1. Ti2TaC3 [Pnma], dilute Ni solute: r²SCAN dilute heat of solution of Ni 1.84 eV, enthalpy of dissolution per Ni atom at saturation 2.12 eV, change in supercell volume due to one Ni atom 7.2 Å^3
2. Sc2Co3Ge5 [Cmc21], Ni at infinite dilution: r²SCAN dilute heat of solution of Ni -0.91 eV, enthalpy of dissolution per Ni atom at saturation -0.23 eV, change in supercell volume due to one Ni atom 0.4 Å^3
3. Zr2GeN [P63/mmc], Ni at infinite dilution: PBEsol dilute heat of solution of Ni 0.74 eV, enthalpy of dissolution per Ni atom at saturation 1.54 eV, change in supercell volume due to one Ni atom -2.7 Å^3
4. W3Mo [Fm-3m], Ni at infinite dilution: r²SCAN dilute heat of solution of Ni 1.19 eV, enthalpy of dissolution per Ni atom at saturation 1.28 eV, change in supercell volume due to one Ni atom -4.1 Å^3
5. Ta5Ru6Rh [Immm], dilute Ni solute: r²SCAN dilute heat of solution of Ni -0.16 eV, enthalpy of dissolution per Ni atom at saturation 0.15 eV, change in supercell volume due to one Ni atom -9.2 Å^3
6. Hf2MoC3 [P-3m1], Ni at infinite dilution: r²SCAN dilute heat of solution of Ni 1.38 eV, enthalpy of dissolution per Ni atom at saturation 1.44 eV, change in supercell volume due to one Ni atom 7.3 Å^3
7. Ti3InC2 [P63/mmc], Ni at infinite dilution: PBEsol dilute heat of solution of Ni 0.60 eV, enthalpy of dissolution per Ni atom at saturation 1.16 eV, change in supercell volume due to one Ni atom -7.1 Å^3
8. Nb3B2 [P4/mbm], Ni at infinite dilution: r²SCAN dilute heat of solution of Ni 0.68 eV, enthalpy of dissolution per Ni atom at saturation 1.14 eV, change in supercell volume due to one Ni atom 6.8 Å^3
9. Ti2GeSi3 [C2221], Ni at infinite dilution: r²SCAN dilute heat of solution of Ni 0.66 eV, enthalpy of dissolution per Ni atom at saturation 1.73 eV, change in supercell volume due to one Ni atom -3.9 Å^3
10. Ir2B [P63/mmc], Ni at infinite dilution: r²SCAN dilute heat of solution of Ni -0.01 eV, enthalpy of dissolution per Ni atom at saturation 0.12 eV, change in supercell volume due to one Ni atom -3.2 Å^3
11. MoGe2 [Pnma], dilute Ni solute: r²SCAN dilute heat of solution of Ni 1.33 eV, enthalpy of dissolution per Ni atom at saturation 1.86 eV, change in supercell volume due to one Ni atom -1.1 Å^3
12. ScHf2N2 [Immm], Ni at infinite dilution: r²SCAN dilute heat of solution of Ni 1.33 eV, enthalpy of dissolution per Ni atom at saturation 2.53 eV, change in supercell volume due to one Ni atom 10.6 Å^3
13. ScZrN2 [P4/mmm], Ni at infinite dilution: r²SCAN dilute heat of solution of Ni 1.40 eV, enthalpy of dissolution per Ni atom at saturation 1.40 eV, change in supercell volume due to one Ni atom -2.8 Å^3